Calculated properties

DFT-r2SCAN gives BaMnO3 (barium manganite) in P63mc (remark: the highest polar mode's) a TO phonon at Γ of 612 cm⁻¹.

HSE06+D3 gives trippkeite copper(II) metaarsenite (remark: the highest polar mode's) a TO phonon at Γ of 785 cm⁻¹.

B3LYP predicts that schafarzikite (FeSb2O4) (remark: the highest polar mode's) has a TO phonon at Γ of 685 cm⁻¹.

vdW-DF3-opt2 predicts that rock-salt europium sulfide has a TO phonon at Γ of 216 cm⁻¹. When EuS (Fm-3m) is measured, the zone-centre TO phonon is 178.4 cm⁻¹ (cubic, IR measurement).

B3LYP predicts that chalcopyrite copper gallium sulfide in I-42d (remark: the highest polar mode's) has a TO phonon at Γ of 344 cm⁻¹.

DFT-r2SCAN predicts that scheelite YLF (remark: the highest polar mode's) has a TO phonon at Γ of 470 cm⁻¹.

BEEF-vdW predicts that rock-salt SrO in Fm-3m has a TO phonon at Γ of 194 cm⁻¹. Experiment gives it a zone-centre TO phonon of 231 cm⁻¹.

revTPSS predicts that anti-ReO3 copper nitride (remark: the highest polar mode's) has a TO phonon at Γ of 679 cm⁻¹.

HSEsol gives alpha-potassium bifluoride (remark: the highest polar mode's) a TO phonon at Γ of 1494 cm⁻¹.

BLYP predicts that scheelite-type strontium molybdate in I41/a (remark: the highest polar mode's) has a TO phonon at Γ of 772 cm⁻¹.

DFT-PBEsol gives tetragonal zinc fluoride (remark: the highest polar mode's) a TO phonon at Γ of 374 cm⁻¹.

revPBE+D3 predicts that wurtzite GaN in P63mc (remark: the highest polar mode's) has a TO phonon at Γ of 546 cm⁻¹. As measured, it has a zone-centre TO phonon of 533 cm⁻¹ (wurtzite, 298 K, A1, Raman).

DFT-PBE gives zinc-blende InAs in F-43m a TO phonon at Γ of 199 cm⁻¹. As measured, InAs (F-43m) has a zone-centre TO phonon of 218 cm⁻¹ (300 K, Raman).

B3LYP gives sulvanite Cu3VS4 in P-43m (remark: the highest polar mode's) a TO phonon at Γ of 445 cm⁻¹.

r2SCAN0 gives NaNO2 in Imm2 (remark: the highest polar mode's) a TO phonon at Γ of 1456 cm⁻¹.

revPBE+D3 predicts that beta-Bi2Mo2O9 (remark: D3 may have made this false; the highest polar mode's) has a TO phonon at Γ of 900 cm⁻¹.